| Compound | System | Theory | Remark | Result |
|---|---|---|---|---|
| Ga2O3 (amorphous) | H atom (of a hydroxyl; nearest O at 0.981 and 1.54 Å; its O has Ga at 1.93 Å (which has 5 O), Ga at 1.96 Å (5 O)) at interstitial H (charge -1; as a hydroxyl; nearest metals Ga at 2.4 Å, Ga at 2.5 Å, Ga at 2.5 Å, Ga at 2.6 Å and Ga at 2.7 Å) | r²SCAN | such values missed their lab check, which had only other elements; a learned potential made the glass; metals trap two of the electrons, and in HSE06 such forms are almost never as stable as charge +1; includes a lasting rearrangement of the glass | ²H quadrupole coupling constant C_Q 0.224 MHz; electric field gradient asymmetry parameter 0.04 |
| 5-layer stack of MoS2 in AbA BcB AbA BcB CaC stacking | sites lettered from the bottom, anions in capitals | rev-vdW-DF2 | not checked against measurements | separation of the closest atomic planes of layers 1 and 2 (numbered bottom to top) 3.019 Å; separation of the closest atomic planes of layers 2 and 3 (numbered bottom to top) 3.019 Å; separation of the closest atomic planes of layers 3 and 4 (numbered bottom to top) 3.019 Å; separation of the closest atomic planes of layers 4 and 5 (numbered bottom to top) 3.019 Å |